Simulation summary

r2SCAN+rVV10+SOC gives the point defect Vac_Zn^× in Nb4AuZnC2 [P-6m2] (32-atom supercell, referenced to the pure elements) (remark: doubtful: it includes the strain energy of another functional's geometry) an E_form of 2.6 eV.
Measurements on Mg2GeO4 (spinel, Fd-3m) find an optical gap of 5.1 eV (film, spectroscopic ellipsometry). DFT-HSE06 predicts that In substituting for Ge in Mg2GeO4 [Fd-3m] (1 in 8) has a calculated max. energy gap near EF of 4.949 eV and a calculated HOMO-LUMO energy gap ΔEHL of 0.000 eV.
In experiments on undoped CuInTe2 (I-42d), the band gap is 0.96 eV (approximate). MVS predicts that the point defect Sb_In in CuInTe2 [I-42d] (1 of 8 replaced) has a calculated max. energy gap near EF of 0.761 eV and a calculated HOMO-LUMO energy gap ΔEHL of 0.761 eV.
DFT-r2SCAN predicts that the point defect Ge_W in WP2 [Cmc21] (1 of 12 replaced) has an energy of substitution of 3.9 eV.
r2SCAN+SOC gives the point defect Hf_Ir (13-fold site) in Ir3Si [I4/mcm] (1 of 24 replaced) (remark: doubtful: it includes the strain energy of another functional's geometry) an energy of substitution of -1.6 eV.
r2SCAN+D3(BJ) gives Zn3SSeTe(100) [Imm2] (slab thickness = 10.1 Å) a surface energy γ of 0.5 J/m2.
DFT-PBEsol gives the point defect In_Sn in Ca3PtGa3Sn2 [P31m] (1 of 6 replaced) a density of states within about 0.4 eV of the Fermi energy of 0.411 states/eV per atom.
DFT-r2SCAN predicts that the point defect Vac_Ge^× (site 1 of 2) in Nb5SnGe2 [Fmmm] (32-atom supercell) has an average nearest-neighbor outward relaxation at the defect site of -0.068 Å and a maximum atomic displacement in the host lattice of 0.137 Å.
DFT-PBEsol predicts that Si substituting for Al (next to 8 Al and 2 Ga) in AlGa [Amm2] (1 in 15) has an energy of substitution of 0.2 eV.
r2SCAN+SOC gives GaB2P3 [Imm2] an electron band mass of 0.32 m_e.
DFT-HSE06 predicts that the point defect Cr_Nb in 2H-NbSe2 (1 of 8 replaced) (remark: doubtful: the cells may be in different spin or electronic states, so their differences needn't come from the stated change) has a density of states within about 0.4 eV of the Fermi energy of 0.150 states/eV per atom, a spin polarization ratio near the Fermi energy of -60.98 % and a total spin moment ms of the cell of 6.881 Bohr magnetons.
DFT-HSE06 gives LaZnAl [Imm2] a calculated electronic band gap of 0.0 eV.
DFT-r2SCAN gives CoNi2Cu2 [I4mm] a cell parameter a of 2.465 Å, a lattice constant c of 17.96 Å, a mass per unit volume of 9.232 g/cc, a mean nearest-neighbour (NN) spacing of 2.462 Å and an average distance d_avg from Co to the 12 nearest atoms of 2.494 Å.
DFT-HSE06 predicts that Ge2Bi2STe4 [R3m] has a calculated max. energy gap near EF of 0.919 eV and a calculated HOMO-LUMO energy gap ΔEHL of 0.919 eV.
DFT-PBEsol predicts that a (100)-oriented slab of MgLa2P2 (about 12 Å thick, orientation given in the ordered crystal's axes, with samarium in place of the outermost lanthanum) has a mean nearest-neighbour (NN) spacing of 2.780 Å, a vertical height h between the lowest and highest atoms of 10.09 Å and a first-neighbor distance from a substitutional site to the film's host atoms of 2.883 Å.
DFT-r2SCAN predicts that the point defect Br_I in Fr2YInI6 [Fm-3m] (1 of 24 replaced) has a cell parameter a of 12.65 Å, an average bond length at the dopant site (2 nearest neighbors) of 3.032 Å and an atomic volume change ΔΩ/Ω0 of -0.673 %.